Calculated properties

Q: What does LAK on r²SCAN geometries give for an O atom (neighbours Zn at 1.86 Å (which has 3 O), Ga at 1.87 Å (4 O), Ga at 1.91 Å (4 O); 2.46 Å from the defect) at an O vacancy (charge 0; the missing O was bonded to 2 Ga and 2 Zn; nearest metals Ga at 1.4 Å, Zn at 1.6 Å, Zn at 2.3 Å, Ga at 2.4 Å and Zn at 3.5 Å) in amorphous InGaZnO4 (remark: such values missed their lab check; a learned potential made the glass)?
A: The ¹⁷O NMR quadrupolar coupling parameter C_Q is 4.71 MHz and the asymmetry ηQ of the quadrupole coupling tensor is 0.11.

Q: What does r²SCAN give for an O atom (bonded to 1 In and 2 Ga; 3.41 Å from the defect) at an O vacancy holding two H (charge 0; as two H on metals; the missing O was bonded to 2 Ga and 1 Zn; nearest metals Ga at 1.9 Å, Zn at 1.9 Å, Ga at 2.2 Å, Ga at 2.8 Å and In at 3.6 Å) in amorphous oxide with a metal composition of In:Ga:Zn = 2:1:1 (remark: such values missed their lab check; a learned potential made the glass; includes a lasting rearrangement of the glass)?
A: The ¹⁷O NMR quadrupolar coupling parameter C_Q is 5.35 MHz and the asymmetry ηQ of the quadrupole coupling tensor is 0.38.

Task: estimate the HSE06 on r²SCAN geometries result for an O atom (bonded to 2 In and 2 Ga; 3.36 Å from the defect) at an O vacancy holding one H (charge -1; as H on metal; the missing O was bonded to 2 In, 1 Ga and 1 Zn; nearest metals In at 2.0 Å, In at 2.2 Å, Ga at 2.2 Å, Zn at 2.3 Å and Ga at 3.5 Å) in amorphous oxide with a metal composition of In:Ga:Zn = 1:3:2 (remark: such values missed their lab check; a learned potential made the glass; metals trap two of the electrons, and in HSE06 such forms are almost never as stable as charge +1).
Answer: ¹⁷O NMR quadrupolar coupling parameter C_Q 2.85 MHz

Q: What does r²SCAN give for an O atom (bonded to 2 In, 1 Ga and 1 Zn at 1.90 to 2.31 Å) in amorphous oxide with a metal composition of In:Ga:Zn = 3:1:2 (pristine structure from quench run 5) (remark: such values missed their lab check; a learned potential made the glass)?
A: The ¹⁷O NMR quadrupolar coupling parameter C_Q is -3.22 MHz and the asymmetry ηQ of the quadrupole coupling tensor is 0.89.